Simulation summary

SnPbGe<sub>2</sub> (Pm, #6)
functional: r2SCAN
mass per unit volume: 6.494 g/cm3
⟨d<sub>NN</sub>⟩: 2.619 Å
unit cell dimension a: 7.226 Å
unit cell dimension b: 4.321 Å
c: 7.719 Å
conventional-cell β: 90.12 deg

PdPt<sub>3</sub>S<sub>4</sub> (Fmmm, #69)
functional: r2SCAN
mass per unit volume: 9.091 g/cm3
⟨d<sub>NN</sub>⟩: 2.322 Å
unit cell dimension a: 6.991 Å
unit cell dimension b: 6.991 Å
c: 12.26 Å
average bond length from Pt to its 4 closest atoms: 2.321 Å

Ga<sub>7</sub>As<sub>2</sub>P<sub>2</sub>Sb<sub>3</sub> (P1, #1)
functional: PBE
mass per unit volume: 5.004 g/cm3
⟨d<sub>NN</sub>⟩: 2.476 Å
unit cell dimension a: 7.179 Å
unit cell dimension b: 7.187 Å
c: 7.192 Å
average bond length from As to its 4 closest atoms: 2.504 Å

YGaScInN<sub>4</sub> (Pmm2, #25)
functional: PBE
mass per unit volume: 6.316 g/cm3
⟨d<sub>NN</sub>⟩: 2.235 Å
unit cell dimension a: 3.255 Å
unit cell dimension b: 4.720 Å
c: 6.407 Å
average bond length from Y to its 6 closest atoms: 2.376 Å

ordered LiIn<sub>0.25</sub>Ga<sub>0.75</sub>Se<sub>2</sub> (R3m, #160)
functional: PBE
mass per unit volume: 4.094 g/cm3
⟨d<sub>NN</sub>⟩: 2.432 Å
unit cell dimension a: 8.190 Å
c: 20.60 Å
average bond length from In to its 4 closest atoms: 2.665 Å
average bond length from Ga to its 4 closest atoms: 2.515 Å

SnPb<sub>5</sub>O<sub>8</sub> (P4<sub>2</sub>2<sub>1</sub>2, #94)
functional: PBEsol
mass per unit volume: 8.442 g/cm3
⟨d<sub>NN</sub>⟩: 2.137 Å
unit cell dimension a: 8.790 Å
c: 6.531 Å
average bond length from Pb to its 3 closest atoms: 2.237 Å
average bond length from Sn to its 3 closest atoms: 2.083 Å

ordered TiMo<sub>0.5</sub>W<sub>0.5</sub>Ge<sub>2</sub>Si<sub>2</sub> (C2, #5)
functional: r2SCAN
mass per unit volume: 7.365 g/cm3
⟨d<sub>NN</sub>⟩: 2.537 Å
unit cell dimension a: 8.610 Å
unit cell dimension b: 8.559 Å
c: 4.763 Å
conventional-cell β: 90.16 deg

Ga<sub>2</sub>AlAs<sub>3</sub> (Pm, #6)
functional: r2SCAN
mass per unit volume: 4.751 g/cm3
⟨d<sub>NN</sub>⟩: 2.453 Å
unit cell dimension a: 6.942 Å
unit cell dimension b: 4.013 Å
c: 9.817 Å
conventional-cell β: 90.07 deg

Mg5CdSeTe5 (Cm)
functional: PBEsol
mass per unit volume: 4.075 g/cm3
⟨d<sub>NN</sub>⟩: 2.721 Å
unit cell dimension a: 23.42 Å
unit cell dimension b: 4.516 Å
c: 7.326 Å
conventional-cell β: 90.03 deg

CuAu-ordered Ga2AsP (P-4m2)
functional: PBE
mass per unit volume: 4.581 g/cm3
⟨d<sub>NN</sub>⟩: 2.420 Å
average bond length from P to its 4 closest atoms: 2.405 Å
average bond length from As to its 4 closest atoms: 2.465 Å

Hf<sub>2</sub>Te<sub>2</sub>H<sub>3</sub>F (Fmmm, #69)
functional: PBEsol
mass per unit volume: 6.161 g/cm3
⟨d<sub>NN</sub>⟩: 2.160 Å
unit cell dimension a: 7.836 Å
unit cell dimension b: 8.057 Å
c: 10.83 Å
average bond length from H to its 2 closest atoms: 1.968 Å

Ti<sub>4</sub>PdPt<sub>3</sub>Sn<sub>3</sub>Si (R3m, #160)
functional: r2SCAN
mass per unit volume: 9.233 g/cm3
⟨d<sub>NN</sub>⟩: 2.601 Å
unit cell dimension a: 8.633 Å
c: 10.59 Å
average bond length from Sn to its 4 closest atoms: 2.685 Å
average bond length from Si to its 4 closest atoms: 2.531 Å

ordered Si<sub>0.125</sub>Ge<sub>0.875</sub> (P-43m, #215)
functional: PBE
mass per unit volume: 4.757 g/cm3
⟨d<sub>NN</sub>⟩: 2.461 Å
unit cell dimension a: 5.721 Å
average bond length from Si to its 4 closest atoms: 2.445 Å
average bond length from Ge to its 4 closest atoms: 2.482 Å

SiGeN<sub>2</sub>O (P2<sub>1</sub>, #4)
functional: PBE
mass per unit volume: 3.646 g/cm3
⟨d<sub>NN</sub>⟩: 1.707 Å
unit cell dimension a: 5.411 Å
unit cell dimension b: 5.028 Å
c: 5.425 Å
conventional-cell β: 116.7 deg

In2AlBO6 (R32)
functional: PBE
mass per unit volume: 5.139 g/cm3
⟨d<sub>NN</sub>⟩: 1.674 Å
unit cell dimension a: 5.115 Å
c: 15.55 Å
average bond length from B to its 3 closest atoms: 1.410 Å
average bond length from Al to its 3 closest atoms: 1.697 Å

RbK₂TaO₈ (I-4, tetragonal)
functional: PBEsol
mass per unit volume: 4.226 g/cm3
⟨d<sub>NN</sub>⟩: 1.849 Å
unit cell dimension a: 6.899 Å
c: 7.804 Å
average bond length from K to its 4 closest atoms: 2.702 Å
average bond length from Rb to its 4 closest atoms: 2.789 Å